We ran optB88-vdW//PBE0-D3(BJ) on the gas-phase reaction Al(EtCp)Cl2 → AlCl2 + EtCp (remark: not checked against measurements) and found that its enthalpy change for the reaction at 298 K is 296.9 kJ/mol.